| crystal | case | functional | remark | result |
|---|---|---|---|---|
| amorphous HfO2 with 6.7 F atoms/nm² | surface Hf atom (bonded to 6 O, and to Cl of the adsorbate; 3.5 Å below the adsorbate-free surface's top heavy atom) beside reacted Si2Cl6 (split into Cl5FSi2 (with F from the slab, on Hf) and Cl (on Hf)), coverage = 0.84/nm2 | r2SCAN ΔSCF on r2SCAN+rVV10 geometries | its lab check passed, but had no case like this; one small patch, and a learned potential made the glass; the surface is metastable, as it has a lower form; its calibration, in a metal, may not carry over; other products may be lower; less sure for a transition metal in a compound | core-level Hf 4f7/2 binding energy (from the vacuum level of the adsorbate-free surface, calibrated to one measured line) 22.25 eV |
| hexagonal AlN (P63mc) with Te substituting for 2.78% of the N atoms (1.3×10²¹ cm⁻³) | neutral dopants repeated periodically, r2SCAN lattice constants of the undoped host, site symmetry m (Cs), SOC neglected | LAK on r2SCAN geometries | not checked against measurements; the valence band edge is ill-defined | calculated mean energy of the majority-spin Te p level in the gap (above the valence band edge) 0.60 eV; calculated bottom of the majority-spin Te p level in the gap (above the valence band edge) 0.35 eV; calculated top of the majority-spin Te p level in the gap (above the valence band edge) 1.05 eV; filling of the majority-spin Te p level in the gap 100 %; share on Te of the majority-spin Te p level in the gap 40 % |